DFT (r2SCAN) run on AgCu2Sb (space group F-43m, cubic) finished: heat of formation = 0.27 eV/atom
AM05 run on Zr2Ti3N5 (space group R-3m, rhombohedral), under biaxial strain of +1% in the (0001) plane finished: average DOS within approximately ±0.2 eV of the Fermi level = 0.387 states/eV per atom, strain energy per atom = 3.094 meV/atom, average in-plane stress (tensile positive) = 4.672 GPa